Computed values

According to HSE06+D3, BiSbTeSe₂ (R3m, No. 160) has a theoretical band gap of 0.52 eV. As measured, BiSbTeSe2 (phase not stated) has a band gap of 0.3 eV (single crystal, approximate, bulk gap of topological insulator).
According to r²SCAN+rVV10, AgCuZnGeTe₄ (I4̄, No. 82) has a theoretical band gap of 0.00 eV.
According to Boltzmann equation in r²SCAN+rVV10, CsAgCl₄ (C2/c, No. 15) has a r2SCAN BTE mode-averaged phonon linewidth normalized by frequency at room temperature of 8.20 %.
According to DFT (r2SCAN), MgSnAsP (I2₁2₁2₁, No. 24) (temperature: 600) has a κL along the highest-κ direction at 600 K (r2SCAN, BTE) of 6.22 W/m·K, a mean κ_lat at 600 K with no phonon–isotope scattering (r2SCAN phonon BTE) of 6.09 W/m·K, a proportion of heat-carrying phonon scattering due to four-phonon interactions in an r2SCAN BTE calculation at 600 K of 15.88 %, a phonon mean-free-path at a normalised accumulated thermal conductivity of 0.5 at 600 K (Peierls–Boltzmann equation, r²SCAN) of 97.0 nm, a lattice thermal conductivity along the a axis at 600 K from the Boltzmann transport equation with r2SCAN of 5.79 W/m·K and a lattice contribution to the thermal conductivity along b at 600 K (Boltzmann transport, r2SCAN meta-GGA) of 6.04 W/m·K.
At the the Bethe-Salpeter equation for an X-ray absorption spectrum (on r²SCAN's bands) level, Cs2PSe5 (P-1) shows a P K-edge XANES first-peak cross section (BSE) of 0.57 Mb.
According to DFT (r2SCAN), AlTi₃N₂ MAX phase has an E_form of -1.51 eV per atom.
At the DFT (PBEsol) level, ordered Mg₀.₇₅Cd₀.₂₅S (P4̄3m, No. 215) (carriers: holes, per-atom: 0.1) shows a superconducting transition temperature at a doping of 0.1 holes per atom of 0.6 K, a critical temperature for superconductivity in anisotropic theory under p-type doping of 0.1 holes per atom of 0.6 K, an e-ph coupling parameter with 0.1 electrons removed per atom of 0.48 and a ħω_log at a doping level of 0.1 holes per atom of 7.7 meV.
At the r²SCAN+DMFT at 600 K with a fixed double counting level, ZrFe₆Ge₄ (R3̄m, No. 166) shows a T_vis of a 10 nm metal film from DMFT of 26 %, a theoretical paramagnetic-state gap in the dynamical mean-field theory calculation of optical properties of 0.0 eV, a ratio of DMFT to DFT optical spectral weight up to 0.5 eV of 72 %, a DMFT absorption coefficient at 5000 nm of 26.9 per μm, a R(5000 nm) from DMFT of 83 % and a share of incident solar energy absorbed by a flat surface in DMFT of 45 %.
At the DFT (PBEsol) level, the (021) surface of YHf3N4 (Cmmm) shows an E_surf of 1.56 J m-2.
At the r²SCAN+rVV10 level, arsenopyrite-type CoSb₂ shows a G-modulus of 75 GPa and a Young's modulus (Y) of 183 GPa.
According to DFT (r2SCAN), Mn2CrSbO6 (P21/c) (remark: without scattering by spins) has a lattice thermal conductivity along the a axis at room temperature from the Boltzmann transport equation with r2SCAN of 3.99 W/m·K, a lattice contribution to the thermal conductivity along b at room temperature (Boltzmann transport, r2SCAN meta-GGA) of 3.81 W/m·K, a c-axis phonon thermal conductivity κph at room temperature (Boltzmann transport equation, r²SCAN meta-GGA) of 4.48 W/m·K, a mean κ_lat at room temperature with no phonon–isotope scattering (r2SCAN phonon BTE) of 4.23 W/m·K and a κL along the highest-κ direction at room temperature (r2SCAN, BTE) of 4.88 W/m·K.
At the DFT (r2SCAN) level, CdAu₂O₄ (I4₁/a, No. 88) shows an EPC constant λ at an n-type doping level of 0.05 electrons/atom (r2SCAN) of 0.511, an α²F-weighted log-average phonon energy from r2SCAN with 0.05 excess electrons per atom of 23.3 meV, a Tc (anisotropic, r2SCAN, 0.05 e⁻/atom doping) of 3.8 K and a r2SCAN superconducting transition temperature at a doping of 0.05 electrons per atom of 2.9 K.